DFT results

With r2SCAN+rVV10, we obtain for a surface Hf atom (bonded to 5 O, and to O and Cl of the adsorbate; 3.0 Å below the adsorbate-free surface's top heavy atom) beside reacted SOCl2 (split into ClO2S (with O from the slab, on Hf) and Cl (on Hf)) on amorphous HfO2 with 6.7 OH per nm² (coverage 0.84 per nm²) (remark: one small patch, and a learned potential made the glass; other products may be lower) a shortest bond length Hf-O of 2.04 Å, a longest bond length Hf-O of 2.23 Å, a bond length Hf-O (to the adsorbate) of 2.16 Å and a bond length Hf-Cl (to the adsorbate) of 2.81 Å.